Al1 As2 Ga3 In2 P4 (C2, monoclinic)
functional: PET-OMAD-S (machine-learned potential)
polycrystalline longitudinal sound velocity: 5.061 km s⁻¹
vt (polycrystal): 2.760 km s⁻¹
elastic Debye temperature θD: 323.8 K

B1 TiC
functional: MACE-MPA-0 (machine-learned potential)
polycrystalline longitudinal sound velocity: 10.57 km s⁻¹
vt (polycrystal): 6.458 km s⁻¹
elastic Debye temperature θD: 980.2 K
experiment: longitudinal speed of sound 10.09 km/s (ceramic, 96% dense, pulse-echo ultrasonic), transverse speed of sound 6.1 km/s (ceramic, 96% dense, pulse-echo ultrasonic), Debye temperature 940 K (from elastic constants)

rock-salt BaO (Fm3̄m, cubic)
functional: SevenNet-0 (machine-learned potential)
polycrystalline longitudinal sound velocity: 4.378 km s⁻¹
vt (polycrystal): 2.328 km s⁻¹
elastic Debye temperature θD: 276.3 K
experiment: longitudinal speed of sound 4.489 km/s (rock salt, 280 K, adiabatic, Hill average of single-crystal constants, ultrasonic pulse), transverse speed of sound 2.43 km/s (rock salt, 298 K, adiabatic, Hill average of single-crystal constants, ultrasonic pulse), Debye temperature 370 K (rock salt, calorimetric, from very high temperature heat capacity)

As1 Rh1 Te1 (P2₁3, cubic)
functional: GGA-PBEsol
polycrystalline longitudinal sound velocity: 5.304 km s⁻¹
vt (polycrystal): 3.047 km s⁻¹
elastic Debye temperature θD: 375.1 K